Calculated properties

Q: What does r²SCAN give for CrCmO₄Cl (C2/m, monoclinic)?
A: The number of 3d electrons per chromium atom in filled states is 3.9, the mean energy of the filled chromium 3d states measured from the valence band edge is -4.73 eV, the Cm 6d orbital occupancy per atom is 1.1, the centre of the filled Cm 6d band with respect to the valence band maximum is -3.29 eV, the Cm 5f orbital occupancy per atom is 7.1 and the centre of the filled Cm 5f band with respect to the valence band maximum is -1.12 eV.

Q: What does r²SCAN give for Sc6As2S (C2/m)?
A: The number of 3p electrons per sulfur atom in filled states is 4.7 and the centre of gravity of the occupied S 3p states with respect to the Fermi energy is -5.65 eV.

Task: estimate the r²SCAN+rVV10 result for TlPrP₂Se₆ (P2₁/c, monoclinic).
Answer: number of 6s electrons per thallium atom in filled states 2.0, mean energy of the filled thallium 6s states measured from the valence band edge -3.94 eV, number of 6p electrons per thallium atom in filled states 0.9, number of 5d electrons per praseodymium atom in filled states 1.8, number of 3p electrons per phosphorus atom in filled states 3.0 and number of 4p electrons per selenium atom in filled states 4.4

Task: estimate the r²SCAN result for La₃Rh₂Ir₇ (R3̄m, rhombohedral).
Answer: number of 5d electrons per iridium atom in filled states 7.9 and centre of gravity of the occupied Ir 5d states with respect to the Fermi energy -2.86 eV

Task: estimate the r²SCAN+rVV10 result for C₆H₁₈N₄O₆ (P2₁/c, monoclinic).
Answer: number of 2p electrons per nitrogen atom in filled states 2.9 and mean energy of the filled nitrogen 2p states measured from the valence band edge -7.09 eV

Task: estimate the r²SCAN+rVV10 result for CsNiThSe3 (P-1).
Answer: number of 5p electrons per cesium atom in filled states 6.0, mean energy of the filled cesium 5p states measured from the valence band edge -8.89 eV, number of 3d electrons per nickel atom in filled states 8.7, mean energy of the filled nickel 3d states measured from the valence band edge -1.61 eV, number of 6d electrons per thorium atom in filled states 2.4 and number of 5f electrons per thorium atom in filled states 0.6

Q: What does r²SCAN+rVV10 give for Cu₂Se (C2/m, monoclinic)?
A: The number of 3d electrons per copper atom in filled states is 9.8, the centre of gravity of the occupied Cu 3d states with respect to the Fermi energy is -2.91 eV, the number of 4p electrons per selenium atom in filled states is 4.7 and the centre of gravity of the occupied Se 4p states with respect to the Fermi energy is -4.01 eV.

Q: What does r²SCAN give for Ti₃Pd₄Zn₄ (Immm, orthorhombic)?
A: The number of 3d electrons per titanium atom in filled states is 2.9, the centre of gravity of the occupied Ti 3d states with respect to the Fermi energy is -2.16 eV, the number of 4d electrons per palladium atom in filled states is 9.3, the centre of gravity of the occupied Pd 4d states with respect to the Fermi energy is -3.93 eV, the number of 3d electrons per zinc atom in filled states is 10 and the centre of gravity of the occupied Zn 3d states with respect to the Fermi energy is -7.76 eV.

Task: estimate the r²SCAN+U result for orthoferrite YbFeO₃.
Answer: number of 5d electrons per ytterbium atom in filled states 1.2, mean energy of the filled ytterbium 5d states measured from the valence band edge -3.32 eV, number of 4f electrons per ytterbium atom in filled states 13, mean energy of the filled ytterbium 4f states measured from the valence band edge -1.60 eV, number of 3d electrons per iron atom in filled states 5.7 and mean energy of the filled iron 3d states measured from the valence band edge -5.47 eV

Q: What does r²SCAN give for VRhSb (F-43m)?
A: The number of 5p electrons per antimony atom in filled states is 3.6 and the centre of gravity of the occupied Sb 5p states with respect to the Fermi energy is -3.99 eV.

Task: estimate the r²SCAN+rVV10 result for K₇Fe₅S₁₀ (C2/c, monoclinic).
Answer: number of 3p electrons per potassium atom in filled states 6.0, mean energy of the filled potassium 3p states measured from the valence band edge -13.78 eV, number of 3d electrons per iron atom in filled states 6.3, mean energy of the filled iron 3d states measured from the valence band edge -3.54 eV, number of 3p electrons per sulfur atom in filled states 5.1 and mean energy of the filled sulfur 3p states measured from the valence band edge -2.64 eV

Q: What does r²SCAN+rVV10 give for YInTe₂ (P3m1, trigonal)?
A: The number of 4d electrons per yttrium atom in filled states is 1.9, the number of 5s electrons per indium atom in filled states is 1.9, the mean energy of the filled indium 5s states measured from the valence band edge is -4.15 eV, the number of 5p electrons per indium atom in filled states is 1.0, the number of 5s electrons per tellurium atom in filled states is 1.7 and the mean energy of the filled tellurium 5s states measured from the valence band edge is -11.11 eV.

Task: estimate the r²SCAN result for MnInZrS₃ (Cmcm, orthorhombic).
Answer: number of 3p electrons per sulfur atom in filled states 4.7 and centre of gravity of the occupied S 3p states with respect to the Fermi energy -4.35 eV

Q: What does r²SCAN+U give for KHgCrF₆ (P3̄1c, trigonal)?
A: The number of 3p electrons per potassium atom in filled states is 6.0, the mean energy of the filled potassium 3p states measured from the valence band edge is -10.93 eV, the number of 5d electrons per mercury atom in filled states is 9.9, the mean energy of the filled mercury 5d states measured from the valence band edge is -4.81 eV, the number of 3d electrons per chromium atom in filled states is 3.8 and the mean energy of the filled chromium 3d states measured from the valence band edge is -1.90 eV.

Task: estimate the r²SCAN+rVV10 result for RhIrBi₆ (P1̄, triclinic).
Answer: number of 4d electrons per rhodium atom in filled states 8.5, centre of gravity of the occupied Rh 4d states with respect to the Fermi energy -2.42 eV, number of 5d electrons per iridium atom in filled states 8.2, centre of gravity of the occupied Ir 5d states with respect to the Fermi energy -2.63 eV, number of 6s electrons per bismuth atom in filled states 1.8 and centre of gravity of the occupied Bi 6s states with respect to the Fermi energy -11.01 eV

Task: estimate the r²SCAN result for Ca₂Pt₄Ga₃Ge (P4̄m2, tetragonal).
Answer: number of 5d electrons per platinum atom in filled states 9.0, centre of gravity of the occupied Pt 5d states with respect to the Fermi energy -3.77 eV, number of 4s electrons per gallium atom in filled states 1.3, centre of gravity of the occupied Ga 4s states with respect to the Fermi energy -6.89 eV, number of 4p electrons per gallium atom in filled states 2.4 and centre of gravity of the occupied Ga 4p states with respect to the Fermi energy -3.57 eV

Task: estimate the r²SCAN result for K₃Na₂NpO₆ (C2/m, monoclinic).
Answer: number of 3p electrons per potassium atom in filled states 6.0, mean energy of the filled potassium 3p states measured from the valence band edge -12.22 eV, number of 6d electrons per neptunium atom in filled states 1.8, mean energy of the filled neptunium 6d states measured from the valence band edge -2.70 eV, number of 5f electrons per neptunium atom in filled states 3.5 and mean energy of the filled neptunium 5f states measured from the valence band edge -1.63 eV

Task: estimate the r²SCAN result for Zn₃In₄ (P6/mmm, hexagonal).
Answer: number of 3d electrons per zinc atom in filled states 10, centre of gravity of the occupied Zn 3d states with respect to the Fermi energy -7.80 eV, number of 5s electrons per indium atom in filled states 1.4, centre of gravity of the occupied In 5s states with respect to the Fermi energy -4.79 eV, number of 5p electrons per indium atom in filled states 2.1 and centre of gravity of the occupied In 5p states with respect to the Fermi energy -3.77 eV

Q: What does r²SCAN+U give for Sr2MoO4 (Immm)?
A: The number of 4d electrons per molybdenum atom in filled states is 3.8, the centre of gravity of the occupied Mo 4d states with respect to the Fermi energy is -4.38 eV, the number of 2p electrons per oxygen atom in filled states is 5.1 and the centre of gravity of the occupied O 2p states with respect to the Fermi energy is -4.04 eV.

Q: What does r²SCAN give for CaCuSi (Imm2, orthorhombic)?
A: The number of 3d electrons per copper atom in filled states is 9.8, the centre of gravity of the occupied Cu 3d states with respect to the Fermi energy is -3.23 eV, the number of 3p electrons per silicon atom in filled states is 3.8 and the centre of gravity of the occupied Si 3p states with respect to the Fermi energy is -2.43 eV.

Task: estimate the r²SCAN+rVV10 result for C₁₅H₂₃NO (C2, monoclinic).
Answer: number of 2p electrons per carbon atom in filled states 2.9, mean energy of the filled carbon 2p states measured from the valence band edge -4.55 eV, number of 1s electrons per hydrogen atom in filled states 0.7, mean energy of the filled hydrogen 1s states measured from the valence band edge -4.94 eV, number of 2p electrons per oxygen atom in filled states 4.7 and mean energy of the filled oxygen 2p states measured from the valence band edge -3.79 eV

Task: estimate the r²SCAN result for La₃RhPd₂ (Cmmm, orthorhombic).
Answer: number of 5d electrons per lanthanum atom in filled states 2.1, centre of gravity of the occupied La 5d states with respect to the Fermi energy -2.46 eV, number of 4f electrons per lanthanum atom in filled states 0.2, centre of gravity of the occupied La 4f states with respect to the Fermi energy -2.16 eV, number of 4d electrons per rhodium atom in filled states 8.4 and centre of gravity of the occupied Rh 4d states with respect to the Fermi energy -2.32 eV

Task: estimate the r²SCAN result for AgHgRhF6 (P-31c).
Answer: number of 4d electrons per silver atom in filled states 9.9, mean energy of the filled silver 4d states measured from the valence band edge -1.11 eV, number of 5d electrons per mercury atom in filled states 9.9, mean energy of the filled mercury 5d states measured from the valence band edge -5.56 eV, number of 4d electrons per rhodium atom in filled states 7.0 and mean energy of the filled rhodium 4d states measured from the valence band edge -2.04 eV

Q: What does r²SCAN give for Ru6CuP4 (P-6m2)?
A: The number of 4d electrons per ruthenium atom in filled states is 7.3, the centre of gravity of the occupied Ru 4d states with respect to the Fermi energy is -2.83 eV, the number of 3d electrons per copper atom in filled states is 9.8, the centre of gravity of the occupied Cu 3d states with respect to the Fermi energy is -2.28 eV, the number of 3p electrons per phosphorus atom in filled states is 3.4 and the centre of gravity of the occupied P 3p states with respect to the Fermi energy is -5.20 eV.

Q: What does r²SCAN give for AgTa(AsO₄)₂ (P3̄m1, trigonal)?
A: The number of 4d electrons per silver atom in filled states is 10, the mean energy of the filled silver 4d states measured from the valence band edge is -0.73 eV, the number of 5d electrons per tantalum atom in filled states is 2.4, the mean energy of the filled tantalum 5d states measured from the valence band edge is -4.97 eV, the number of 4s electrons per arsenic atom in filled states is 0.5 and the mean energy of the filled arsenic 4s states measured from the valence band edge is -9.16 eV.

Task: estimate the r²SCAN+U result for Fe₁₀OF₁₉ (P1, triclinic).
Answer: number of 3d electrons per iron atom in filled states 6.1, mean energy of the filled iron 3d states measured from the valence band edge -3.68 eV, number of 2p electrons per oxygen atom in filled states 5.2, mean energy of the filled oxygen 2p states measured from the valence band edge -3.23 eV, number of 2p electrons per fluorine atom in filled states 5.7 and mean energy of the filled fluorine 2p states measured from the valence band edge -5.65 eV

Q: What does r²SCAN+rVV10 give for ordered Hf₀.₅Zr₀.₅Se₃ (Pm, monoclinic)?
A: The number of 5d electrons per hafnium atom in filled states is 2.8, the number of 4d electrons per zirconium atom in filled states is 2.8, the number of 4p electrons per selenium atom in filled states is 4.3 and the mean energy of the filled selenium 4p states measured from the valence band edge is -2.88 eV.

Q: What does r²SCAN+rVV10 give for Gd₃Au₃Sb₄ (I4̄3d, cubic)?
A: The number of 5s electrons per antimony atom in filled states is 1.6, the mean energy of the filled antimony 5s states measured from the valence band edge is -9.20 eV, the number of 5p electrons per antimony atom in filled states is 3.7 and the mean energy of the filled antimony 5p states measured from the valence band edge is -2.64 eV.

Q: What does r²SCAN give for LaAlGe (I41md)?
A: The number of 5d electrons per lanthanum atom in filled states is 2.3, the centre of gravity of the occupied La 5d states with respect to the Fermi energy is -2.16 eV, the number of 4f electrons per lanthanum atom in filled states is 0.1, the centre of gravity of the occupied La 4f states with respect to the Fermi energy is -1.94 eV, the number of 3p electrons per aluminum atom in filled states is 2.0 and the centre of gravity of the occupied Al 3p states with respect to the Fermi energy is -3.34 eV.

Task: estimate the r²SCAN+rVV10 result for Y₂CBr₂ (P3̄m1, trigonal).
Answer: number of 4d electrons per yttrium atom in filled states 1.8, number of 2p electrons per carbon atom in filled states 3.5, mean energy of the filled carbon 2p states measured from the valence band edge -0.55 eV, number of 4p electrons per bromine atom in filled states 5.3 and mean energy of the filled bromine 4p states measured from the valence band edge -3.19 eV

Task: estimate the r²SCAN result for SrPtGe₂ (R3̄m, rhombohedral).
Answer: number of 5d electrons per platinum atom in filled states 9.0, centre of gravity of the occupied Pt 5d states with respect to the Fermi energy -3.79 eV, number of 4s electrons per germanium atom in filled states 1.6, centre of gravity of the occupied Ge 4s states with respect to the Fermi energy -8.54 eV, number of 4p electrons per germanium atom in filled states 3.0 and centre of gravity of the occupied Ge 4p states with respect to the Fermi energy -3.10 eV

Task: estimate the r²SCAN result for LaYPd₂ (P2₁/m, monoclinic).
Answer: number of 5d electrons per lanthanum atom in filled states 2.1, centre of gravity of the occupied La 5d states with respect to the Fermi energy -2.13 eV, number of 4f electrons per lanthanum atom in filled states 0.2, centre of gravity of the occupied La 4f states with respect to the Fermi energy -2.29 eV, number of 4d electrons per yttrium atom in filled states 1.9 and centre of gravity of the occupied Y 4d states with respect to the Fermi energy -2.28 eV